DFT results

DFT-PBEsol gives K2 Pt1 S2 in Cmc21 (at 2 GPa) a static permittivity of 8.
DFT-PBEsol gives Al2 Ge1 O5 in Cmcm a static permittivity of 12.
DFT-PBEsol gives Li2 Na1 Sb1 in Fm-3m a static permittivity of 16.
DFT-r2SCAN predicts that Zn4S3Te in Cm has a static permittivity of 9.